K4SiGeP4 in I222 by GGA-PBEsol -> lowest optical-branch frequency at the BZ center (negative for an imaginary mode) 75.89 cm^-1, average electronic part of the relative permittivity 5.910, polarization-averaged long-wavelength refractive index 2.431
zirconium molybdenum silicide (Zr<sub>3</sub>MoSi<sub>2</sub>) in Cmmm by PET-OMAD-S (machine-learned potential) -> lowest optical-branch frequency at the BZ center (negative for an imaginary mode) 124.5 cm^-1
vanadium boride (V<sub>3</sub>B<sub>4</sub>) in Immm, under uniaxial strain of -2% in the [100] direction by PET-OMat-S (machine-learned potential) -> lowest optical-branch frequency at the BZ center (negative for an imaginary mode) 248.4 cm^-1
copper mercury gallium selenide (CuHg<sub>2</sub>GaSe<sub>4</sub>) in I-4, +2.25% shear deformation between [110] and [001] by SevenNet-0 (machine-learned potential) -> lowest optical-branch frequency at the BZ center (negative for an imaginary mode) 29.14 cm^-1
Al6P3AsSb2 in P3m1, +0.5% uniaxial strain along [0001] by GGA-PBEsol -> lowest optical-branch frequency at the BZ center (negative for an imaginary mode) 36.02 cm^-1, directionally averaged lattice thermal conductivity κ<sub>L</sub> at room temperature 16.16 W m-1 K-1, in-plane (⊥ c) lattice thermal conductivity at room temperature 21.07 W m-1 K-1, average lattice thermal conductivity of the isotopically pure crystal at room temperature 16.23 W m-1 K-1
C<sub>6</sub>H<sub>4</sub>ClNO<sub>2</sub> in P1, at a pressure of 2 GPa by rVV10 -> lowest optical-branch frequency at the BZ center (negative for an imaginary mode) 80.29 cm^-1
magnesium telluride (MgTe) in R-3m by PET-OMat-S+D3(BJ) (machine-learned potential) -> lowest optical-branch frequency at the BZ center (negative for an imaginary mode) 66.17 cm^-1
Hg<sub>7</sub>MgSSe<sub>7</sub> in P3m1, lattice fixed to that of MgCd<sub>7</sub>SSe<sub>7</sub> by r²SCAN -> lowest optical-branch frequency at the BZ center (negative for an imaginary mode) 12.53 cm^-1